DFT results

Calculations on a Sb-on-Si substitution in zinc silicate-II (1 in 4) with PBE (remark: doubtful) yield a net spin moment of the cell of 0.467 μB and a largest spin moment on one atom of 0.077 μB.
Calculations on a neutral Al vacancy in MnAl2O4 spinel (Fd-3m) (28-atom cell, from the pure elements) with RPBE (remark: doubtful: it includes the strain energy of another functional's geometry) yield a formation energy of 6.7 eV.
Calculations on a free-standing 2D crystal of I2O6S (C2/c) (2 layers) with PBEsol yield an electron affinity of 5.3 eV.
Calculations on ordered MgSn0.5Si0.5N2(100) (I-4) (11.8 Å film) with revPBE (remark: doubtful: it includes the strain energy of another functional's geometry) yield a surface energy of 2.6 J/m².
With LDA, we obtain for neutral Al on the Cu site (next to 7 Al, 3 Cu and 1 Pt) in Al5Cu2Ni2Pt (P3m1) (30-atom cell, from the pure elements) a formation energy of -0.2 eV.
Calculations on ordered In0.2Ga0.4Al0.4Sb(11-20) (R3m) (4.4 Å film) with r2SCAN yield a computed smallest direct gap of 1.675 eV.
With HSE06@PBE, we obtain for a free-standing 2D crystal of ordered SnS1.5Se0.5 (C2/m) (1 layer) (remark: doubtful) an ionization energy of 7.0 eV.
Calculations on GeSeSn2Te2 (P21/m) with PBE yield a lattice constant a of 7.548 Å, a lattice constant b of 4.358 Å, a lattice constant c of 10.76 Å, a density of 6.047 g/cm³, a mean distance to the nearest neighbour of 2.933 Å and a β of the conventional cell of 90.45 °.
Calculations on B4CoCrFeMo3 (Pm) with PBEsol (remark: doubtful: it includes the strain energy of another functional's geometry) yield an energy of mixing from Mo4FeCoB4 and Cr4FeCoB4 in the P4/m structure of 16.45 meV/atom.
Calculations on an In-on-Zn substitution in a sheet of zinc thiogallate (1 in 4) with PBEsol (remark: doubtful) yield a substitution energy of 0.7 eV.
With RPBE, we obtain for GeO3Pt (Cc) an electron effective mass of 0.75 electron masses.
With HSE06@PBE, we obtain for ordered Si0.25Ge0.75(11-20) (R3m) (8.0 Å film, hydrogen-capped) an ionization energy of 4.9 eV.
Calculations on Co3Fe8Ni (Pm-3m) with PBE yield a density of states within about 0.4 eV of the Fermi level of 0.814 states/eV per atom, a spin polarisation near the Fermi level of -58.53 % and a largest spin moment on one atom of 2.792 μB.
Calculations on Ag3Zn (P63/mmc) with PBEsol yield a volume of 16 Å³ per atom.
Calculations on L12 Co3Ta(111) (6.2 Å film) with PBEsol yield a work function of 5.1 eV.
Calculations on InO3Sc (R3c) with PBEsol yield an electron effective mass of 0.39 electron masses.